Calculated properties

Experiment gives CdS (F-43m) a band gap of 2.42 eV (sphalerite, 298 K).
Task: estimate the GW (G0W0@r2SCAN) result for cubic CdS [F$\bar{4}$3m, no. 216] (start: r²SCAN).
Answer: computed band gap 2.40 eV

Measurements on KIO3 (P1) find an optical gap of 4.02 eV (single crystal, 298 K, optical absorption edge).
Task: estimate the an optimally tuned hybrid with spin-orbit coupling result for KIO3 [R3c].
Answer: computed band gap 4.90 eV

Q: What does DFT-HSE06 give for C$_{4}$H$_{2}$S$_{4}$ [P1, no. 1]?
A: The computed band gap is 1.38 eV.

Q: What does DFT-PBE give for Ba$_{2}$ScReO$_{6}$ [Fm$\bar{3}$m, no. 225]?
A: The computed band gap is 0.00 eV.

Q: What does r2SCAN+U give for Ca$_{7}$Co$_{3}$O$_{10}$ [P1, no. 1]?
A: The computed band gap is 3.10 eV.

Q: What does DFT (LDA) give for MgSnF$_{6}$ [Fm$\bar{3}$m, no. 225]?
A: The computed band gap is 5.15 eV.

Task: estimate the DFT-HSE06 result for Cs2RbCeCl6 [Fm-3m].
Answer: computed band gap 4.50 eV

Task: estimate the DFT-HSE06 result for SnIF [Pnma, no. 62].
Answer: computed band gap 3.19 eV

Q: What does DFT-r2SCAN give for Y2ZrPt2 [P4/mbm]?
A: The computed band gap is 0.00 eV.

Task: estimate the DFT-r2SCAN result for V$_{5}$O$_{4}$(PO$_{4}$)$_{2}$ [P1, no. 1].
Answer: computed band gap 0.31 eV

Q: What does r2SCANh give for AgScS2 [R-3m]?
A: The computed band gap is 2.38 eV.

When CuBr (phase not stated) is measured, the band gap is 3.07 eV (low temperature, exciton energy plus binding energy, exciton spectroscopy).
Task: estimate the DFT-HSE06 result for CuBr [Fddd, no. 70].
Answer: computed band gap 2.32 eV